Calculated properties

## Al diffusion step at the model B Si(001)–SiO₂ boundary (pathway Si3+–Si3+–O, entry 2, r(Si–Si) = 2.26 Å, θ(Si–O–Si) = 125°)
PET-MAD (a learned potential) results
energy of formation relative to the atom in the silicon crystal: 1.46 eV
ΔE of the hop: -0.671 eV